rev-vdW-DF2 predicts that V_S–N_S vacancy–substitution complex, coplanar, in isolated monolayer 2H-MoS2 (remark: not checked against measurements) has an E_form (neutral) relative to the isolated N2 molecule and α-S of 4.57 eV.

r²SCAN+rVV10 gives O_B defect in a freestanding h-BN monolayer (remark: the same atoms are lower as another defect; depends on the cell's size; a lower bound, as the guest's own compounds aren't counted; not checked against measurements) a formation energy at q = 0 under boron-rich conditions with O2 gas as the oxygen source of 7.75 eV and a formation energy at q = 0 under nitrogen-rich conditions with O2 gas as the oxygen source of 5.06 eV.

r²SCAN+rVV10 predicts that Au adsorbed on free-standing single-layer 2H-WSe2 (remark: not checked against measurements) has an E_form (neutral, fcc Au reference) of 2.87 eV.

rev-vdW-DF2 predicts that an adatom of Al on free-standing monolayer 2H-WS2 (remark: depends on the cell's size; not checked against measurements) has an E_form (neutral, fcc Al reference) of 2.13 eV.